r2SCAN meta-GGA run on monoclinic WCl4 in No. 12, substitutional tellurium impurity at the chlorine site (site 1 of 3), 1 in 24 (remark: doubtful: it includes the strain energy of another functional's geometry) finished: substitution energy E_sub = 1.13 eV
MACE-MPA-0 (machine-learned potential) run on cubic SrCa7 in No. 225, substitutional yttrium impurity at the strontium site, 1 in 4 finished: substitution energy E_sub = 0.43 eV